| crystal | symmetry | case | functional | remark | result |
|---|---|---|---|---|---|
| monoclinic Mg2AgZn2Hg intermetallic | C2/m | +0.75% (001) biaxial strain | r2SCAN meta-GGA | - | DOS within ~0.2 eV of E_F 0.254 states/eV per atom; mean biaxial stress (tension positive) 1.140 GPa |
| orthorhombic WTiRuNi intermetallic | Pmmm | - | HSE06 hybrid DFT | - | DOS within ~0.2 eV of E_F 0.682 states/eV per atom; Fermi velocity averaged over the Fermi surface 5.151 10⁵ m/s |
| tetragonal lithium copper nitride (LiCu2N2) | I4/mmm | - | GGA-PBEsol | - | DOS within ~0.2 eV of E_F 0.215 states/eV per atom |
| SrMgSb | I4/mmm | on the lattice of CaMgSb | GGA-PBEsol | - | DOS within ~0.2 eV of E_F 0.282 states/eV per atom |
| monoclinic gold indium sulfide (AuInS4) | C2/m | - | DFT-LDA | - | DOS within ~0.2 eV of E_F 0.297 states/eV per atom |
| rhombohedral tungsten boride (WB2) | R-3m | - | vdW-DF-cx | - | DOS within ~0.2 eV of E_F 0.298 states/eV per atom |
| B2 NiAl | - | shear strain of +4.5% between the [110] and [001] directions | LAK | - | DOS within ~0.2 eV of E_F 0.433 states/eV per atom; Fermi velocity averaged over the Fermi surface 6.749 10⁵ m/s; strain energy per atom 10.48 meV atom⁻¹; τ_shear 6.095 GPa |
| Ba2IrO4 | I4/mmm | -1% uniaxial strain along [110] | TM | - | DOS within ~0.2 eV of E_F 0.535 states/eV per atom; strain energy per atom 0.896 meV atom⁻¹; uniaxial stress (tension positive) -1.699 GPa |
| rhombohedral Al2AuZn3 intermetallic | R-3m | same cell size and shape as Mg2AuZn3 | DFT-LDA | - | DOS within ~0.2 eV of E_F 0.356 states/eV per atom |
| hexagonal lanthanum copper silicide (LaCuSi) | P6_3/mmc | under uniaxial strain of -4.5% in the [11-20] direction, other dimensions fixed | r²SCAN+SOC | - | DOS within ~0.2 eV of E_F 0.520 states/eV per atom |
| cubic Ta3In intermetallic | Pm-3n | - | MS-PBEl | - | DOS within ~0.2 eV of E_F 1.445 states/eV per atom |
| tetragonal PtZn intermetallic | P4/nmm | - | r2SCAN meta-GGA | - | DOS within ~0.2 eV of E_F 0.356 states/eV per atom; Fermi velocity averaged over the Fermi surface 7.271 10⁵ m/s; direction-averaged Drude plasma frequency 6.411 eV; in-plane Drude plasma frequency 7.060 eV; intraband plasma frequency ω_p (E ∥ c) 4.860 eV; ρ_0λ averaged over transport directions 9.931 10⁻¹⁶ Ω m² |
| cubic molybdenum iridium germanide (MoIrGe) | F-43m | - | LDA (VWN) | - | DOS within ~0.2 eV of E_F 0.791 states/eV per atom; Fermi velocity averaged over the Fermi surface 3.539 10⁵ m/s |
| rhombohedral scandium silver carbide (Sc2AgC) | R-3m | - | HISS | doubtful: it relaxed to a cell whose proportions differ from the given one's by over 8% | DOS within ~0.2 eV of E_F 0.869 states/eV per atom; Fermi velocity averaged over the Fermi surface 2.560 10⁵ m/s |
| tetragonal copper zirconium arsenide (CuZr2As3) | P-4m2 | - | r2SCAN meta-GGA | - | DOS within ~0.2 eV of E_F 0.335 states/eV per atom |
| NbNi2 | Cmcm | - | LAK | - | DOS within ~0.2 eV of E_F 0.492 states/eV per atom |
| orthorhombic NbGa intermetallic | Cmcm | - | DFT-LDA | - | DOS within ~0.2 eV of E_F 0.265 states/eV per atom; Fermi velocity averaged over the Fermi surface 4.345 10⁵ m/s |
| NbAg4 | I4/m | -3% biaxial strain in the (001) plane | GGA-PBEsol | - | DOS within ~0.2 eV of E_F 0.786 states/eV per atom; strain energy per atom 13.84 meV atom⁻¹; mean biaxial stress (tension positive) -5.341 GPa |
| tetragonal ScGeO | P4/nmm | - | HSE06 hybrid DFT | doubtful | DOS within ~0.2 eV of E_F 0.367 states/eV per atom |
| tetragonal Mg2LaZn2 intermetallic | I4/mmm | -1% (110) biaxial strain | TM | doubtful: the cell isn't fully relaxed | DOS within ~0.2 eV of E_F 0.835 states/eV per atom; strain energy per atom 2.353 meV atom⁻¹; mean biaxial stress (tension positive) -1.052 GPa |
| cubic ScCuZnAl intermetallic | F-43m | - | GGA-PBEsol | - | DOS within ~0.2 eV of E_F 0.286 states/eV per atom; Fermi velocity averaged over the Fermi surface 8.103 10⁵ m/s; modulus of rigidity (Hill average) 52.35 GPa; aggregate Young's modulus Y (VRH) 135.1 GPa; elastic constant C11 146.7 GPa; elastic constant C12 87.32 GPa |
| tetragonal Zr2Al intermetallic | I4/mcm | - | optB86b-vdW | - | DOS within ~0.2 eV of E_F 1.174 states/eV per atom |
| cubic Au7Pt intermetallic | Fm-3m | - | GGA-PBEsol | - | DOS within ~0.2 eV of E_F 0.322 states/eV per atom |
| beta-Sn | - | -1.2% (100) biaxial strain | HSEsol | - | DOS within ~0.2 eV of E_F 0.403 states/eV per atom; Fermi velocity averaged over the Fermi surface 14.75 10⁵ m/s |
| TaMo2 | Cmmm | - | LAK | - | DOS within ~0.2 eV of E_F 0.462 states/eV per atom |
| Ga2SbS4 | I4/m | +1.6% biaxial strain in the (001) plane | r2SCAN meta-GGA | doubtful: a missing or small moment may come from starting with too little spin, or none | DOS within ~0.2 eV of E_F 0.680 states/eV per atom |
| orthorhombic AgAl5 intermetallic | Pmmm | - | HSE06 hybrid DFT | - | DOS within ~0.2 eV of E_F 0.283 states/eV per atom |
| orthorhombic NiSi | Pnma | +4.5% (001) biaxial strain | DFT-LDA | - | DOS within ~0.2 eV of E_F 0.252 states/eV per atom; strain energy per atom 41.47 meV atom⁻¹; mean biaxial stress (tension positive) 11.41 GPa |
| monoclinic Ni4TeS3 | Pm | -0.75% [100] uniaxial strain | TM | - | DOS within ~0.2 eV of E_F 0.727 states/eV per atom |
| hexagonal barium zinc silicide (BaZnSi) | P6_3/mmc | - | HSE06 hybrid DFT | - | DOS within ~0.2 eV of E_F 0.130 states/eV per atom |
| Mg2YSi2 | P4/mmm | - | HSE06 hybrid DFT | - | DOS within ~0.2 eV of E_F 0.259 states/eV per atom; modulus of rigidity (Hill average) 47.03 GPa; aggregate Young's modulus Y (VRH) 116.5 GPa; elastic constant C11 141.5 GPa; elastic constant C12 38.62 GPa; elastic constant C13 27.74 GPa |
| rhombohedral copper zinc tin oxide (CuZnSn2O6) | R3 | - | GGA-PBEsol | - | DOS within ~0.2 eV of E_F 0.407 states/eV per atom; electron spin polarization in an energy window around E_F -99.97 %; maximum site-projected spin moment 0.636 μ_B |